GGA-PBEsol gives a neutral tellurium-on-arsenic antisite defect (Te(As)) (site 1 of 3) in monoclinic Sc6As5Te (space group C2/m, No. 12) (relative to the pure elements, supercell of 36 atoms) a ΔE_f of 0.47 eV.

HSE gives a neutral phosphorus-on-gallium antisite defect (P(Ga)) (site 1 of 4) in rhombohedral In3Ga4P7 (space group R3m, No. 160) (relative to the pure elements, supercell of 42 atoms) (remark: doubtful: it includes the strain energy of another functional's geometry) a ΔE_f of 3.11 eV.

r²SCAN+SOC predicts that the neutral gallium self-interstitial (Ga(i)) in monoclinic ordered In0.375Ga0.625P (space group Cm, No. 8) (relative to the pure elements, supercell of 48 atoms) (remark: doubtful: it includes the strain energy of another functional's geometry) has a ΔE_f of 3.61 eV.

PET-OMat-S (machine-learned potential) predicts that neutral hydrogen in an interstitial position (H(i)) in orthorhombic Ti3Co5 (space group Pbam, No. 55) (supercell of 32 atoms, under titanium-rich conditions) has a ΔE_f of -0.04 eV.

vdW-DF gives a neutral missing magnesium atom (v(Mg)) (site 3 of 3) in orthorhombic Li4Mg2SiGe (space group Cmm2, No. 35) (relative to the pure elements, supercell of 32 atoms) (remark: doubtful: it includes the strain energy of another functional's geometry) a ΔE_f of 0.02 eV.

GGA-PBEsol gives the neutral chlorine self-interstitial (Cl(i)) in rhombohedral Na2PbMnCl6 (space group R3, No. 146) (relative to the pure elements, supercell of 30 atoms) a ΔE_f of -0.02 eV.

r²SCAN+D3(BJ) gives a neutral missing boron atom (v(B)) (site 2 of 2) in orthorhombic Ga2B3P5 (space group Imm2, No. 44) (relative to the pure elements, supercell of 30 atoms) a ΔE_f of 3.33 eV.

HSE gives a neutral missing boron atom (v(B)) in cubic Sc2Co6B (space group Fm-3m, No. 225) (relative to the pure elements, supercell of 36 atoms) (remark: doubtful: it includes the strain energy of another functional's geometry) a ΔE_f of -10.38 eV.

r²SCAN gives a neutral In-on-Au antisite (next to 2 Au, 2 In and 4 Sb) in InAu2Sb (space group Pm) (32-atom cell, from the pure elements) a ΔE_f of 0.17 eV.

r²SCAN gives a neutral missing sulfur atom (v(S)) (site 4 of 4) in monoclinic Zr2TiS4Se2 (space group Cm, No. 8) (relative to the pure elements, supercell of 36 atoms) (remark: doubtful: it includes the strain energy of another functional's geometry) a ΔE_f of 3.07 eV.

r²SCAN gives neutral hydrogen in an interstitial position (H(i)) in monoclinic Zr5SnSb2 (space group C2/c, No. 15) (relative to the pure elements, supercell of 32 atoms) a ΔE_f of -0.06 eV.

r²SCAN predicts that a neutral tellurium-on-gallium antisite defect (Te(Ga)) (site 1 of 2) in tetragonal ordered In0.625Ga0.375Te (space group I4/mmm, No. 139) (relative to the pure elements, supercell of 32 atoms) (remark: doubtful) has a ΔE_f of 0.56 eV.

PET-OMAD-S (machine-learned potential) gives a neutral missing iridium atom (v(Ir)) (site 2 of 3) in orthorhombic Mo2Ir5Pt (space group Amm2, No. 38) (relative to the pure elements, supercell of 32 atoms) a ΔE_f of 2.33 eV.

rVV10 gives a neutral missing tungsten atom (v(W)) (next to 3 S and 3 Te) in trigonal WMoSTe3 (space group P3m1, No. 156) (relative to the pure elements, supercell of 48 atoms) a ΔE_f of 2.34 eV.

MACE-MPA-0 (machine-learned potential) gives a neutral niobium-on-platinum antisite defect (Nb(Pt)) in tetragonal NbCo2Pt (space group P4/mmm, No. 123) (relative to the pure elements, supercell of 32 atoms) a ΔE_f of 1.53 eV.

AM05 gives a neutral Ir vacancy in IrPt6Pd (space group P4/mmm) (32-atom cell, from the pure elements) (remark: doubtful: it includes the strain energy of another functional's geometry) a ΔE_f of 0.72 eV.